| formula | space group | system | theory | remark | result |
|---|---|---|---|---|---|
| MoReB2 (molybdenum rhenium boride) | I41md | - | r²SCAN | - | incompressibility 348 GPa |
| Cs2HfO3 (cesium hafnium oxide) | Cmce | - | r²SCAN+rVV10 | - | formation energy from the elements -2.66 eV/atom |
| LiSrBiMoO6 | R3 | - | HSE06 | - | calculated Eg^dir 3.15 eV; calculated energy gap including spin-orbit interaction 2.82 eV |
| CaPd2Ga2 | P4/nmm | - | r²SCAN | - | mean atomic volume 18.7 Å³/atom |
| SnGe2 (tin germanide) | Pmma | - | r²SCAN | - | calculated E_gap 0.00 eV |
| (103) Be2GeTe4 surface | I-42m | - | r²SCAN+rVV10 | - | specific surface energy 0.54 J m-2 |
| BiTaO4 (bismuth tantalum oxide) | C2/c | - | r²SCAN | - | formation energy from the elements -2.39 eV/atom |
| (10-1) CaAl3SiN5 surface | P21 | - | r²SCAN | - | specific surface energy 1.74 J m-2 |
| GaSCl | P3c1 | - | r²SCAN+D4 | - | sliding energy barrier 0.17 meV/Å² |
| Zr8Ge8Sb2AsTe5 | P1 | - | r²SCAN | - | magnetic moment per atom 0.00 μ_B/atom |
| Li-Ta-Os compound LiTa4Os5 | C2/m | (010) surface | r²SCAN | - | specific surface energy 2.86 J m-2 |
| BeP2N4 | R-3 | - | r²SCAN+rVV10 | - | crystal density 3.27 g/cc; energy relative to competing phases -122 meV atom⁻¹; cohesive energy of the solid 5.22 eV/atom |
| (010) Li2H4TeO6 surface | C2/m | - | r²SCAN+rVV10 | perhaps lowered by a distortion | specific surface energy 0.31 J m-2 |
| KCaBiF6 (potassium calcium bismuth fluoride) | Cmcm | (010) surface | r²SCAN | - | specific surface energy 0.27 J m-2 |
| In(OH)S | Cmc21 | (010) surface | HSE06, as a correction to r²SCAN+rVV10 | - | ionization energy of the lowest-energy surface (HSE06) 5.42 eV; E_vac − EC (HSE06) 3.56 eV |
| Cr2Si (chromium silicide) | I4/mcm | (112) surface | r²SCAN | - | WF 4.23 eV |
| Ta6PdTe (tantalum palladium telluride) | Cmcm | - | GGA-PBEsol | - | modulus of elasticity in shear 34 GPa; Young's modulus (Y) 96 GPa |
| ScWN3 (scandium tungsten nitride) | C2/c | - | MS2 | - | formation energy from the elements -0.94 eV/atom |
| LiCa9PbCuNi4Si8O32 | P1 | - | HSE06 | - | calculated E_gap 1.25 eV |
| Pb2Bi25ThAsSe27 | Cm | - | r²SCAN+rVV10 | - | magnetic moment per atom 0.00 μ_B/atom |
| Rb-Fe-Co-Ga compound RbFe12Co14Ga4 | P4/mmm | - | r²SCAN | - | mean atomic volume 13.6 Å³/atom |
| TlPrS2 (thallium praseodymium sulfide) | R-3m | - | HSE06 | 4f levels left out | calculated E_gap 2.15 eV |
| Mn3In2Cl8 (manganese indium chloride) | C2/m | - | HSE06 | - | calculated E_gap 3.40 eV |
| (100) WTeSe surface | C2/m | - | r²SCAN+rVV10 | - | WF 4.76 eV |
| (11-21) AgPb3SiSe4Br3 surface | P63 | - | r²SCAN | - | specific surface energy 0.26 J m-2 |
| BaSr7Cu4(NO4)(AsO4)7 | Pm | - | r²SCAN+U | - | magnetic moment per atom 0.00 μ_B/atom |
| K2BiPaO6 (potassium bismuth protactinium oxide) | F-43m | - | r²SCAN | - | formation energy from the elements -2.34 eV/atom |
| NiGaF7 (nickel gallium fluoride) | P21/c | - | r²SCAN+rVV10 | - | mean atomic volume 10.9 Å³/atom |
| HP3-SiS2 | - | - | DD-r²SCANH | - | calculated E_gap 4.63 eV |
| Sb7Te | P3m1 | - | r²SCAN+rVV10 | - | crystal density 6.66 g/cc; energy relative to competing phases 97 meV atom⁻¹; cohesive energy of the solid 2.69 eV/atom; electronic density of states at the Fermi level N(EF) 0.59 per eV per atom |
| Ba3Tb2O6 (barium terbium oxide) | P42/mnm | - | r²SCAN, with faces that a learned potential relaxed and DFT didn't | - | energy of formation of a 5 nm nanocrystal based on surface slabs optimised with an ML potential instead of DFT -3.102 eV/atom |
| Mg5InAl9Te20 (magnesium indium aluminum telluride) | P1 | - | derived from HSE06, and from the study of doping limits (r²SCAN+rVV10, against HSE06's band edges) | - | Fermi energy range ΔEF between the two doping limits 0.45 eV |